Within PET-OMat-S (machine-learned potential), SrMoFeP2 (I-4m2) is found to have a lowest Γ-point phonon frequency excluding acoustic modes (imaginary reported as negative) of 98.14 cm⁻¹. Within PBE0, Li2InAlSSe3 (P1) is found to have a theoretical lowest direct band-gap energy E_dir of 4.030 eV. Pb4CdS4Te (I4/m) (+0.5% [100] uniaxial strain) was studied in DFT-PBEsol (remark: doubtful), where its hole effective mass mh* harmonically averaged over directions equals 0.409 m_e. Within DFT-HSE06, SiGeS4 (I-4) is found to have a theoretical band-gap energy of 3.71 eV.